## Ru(0001) (clean surface), surface Ru atom (bonded to 9 Ru, and to O of the adsorbate; level with the adsorbate-free surface's top heavy atom; one of 5 alike) beside reacted RuO4 (split into O2Ru (on Ru) and 2 × O (on Ru)), surface coverage 0.99 nm⁻²
r²SCAN+rVV10 results
remark: other products may be lower
lower end of the Ru–Ru bond-length range: 2.56 Å
longest Ru-Ru bond distance: 2.86 Å
interatomic distance of the Ru-O bond (substrate to adsorbate): 1.97 Å